HSE06 on r2SCAN geometries run on amorphous In-Zn-O with In:Zn = 1:5, Zn atom (bonded to 4 O; 2.40 Å from the defect) at interstitial H (charge +1; as a hydroxyl; nearest metals Zn at 2.4 Å, Zn at 2.5 Å, Zn at 2.5 Å, Zn at 2.6 Å and Zn at 2.7 Å) (remark: such values missed their lab check; a learned potential made the glass; includes a lasting rearrangement of the glass) finished: C_Q(⁶⁷Zn) = -16.9 MHz
ωB97M-V//ωB97X-D3(BJ) run on the gas-phase ion-pair formation e⁻ + MoCl4(NEt2) → MoCl4⁻ + NEt2⁺ (rearranged) + e⁻ (remark: not checked against measurements; far from the other functionals) finished: thermochemical onset at 0 K = 3.92 eV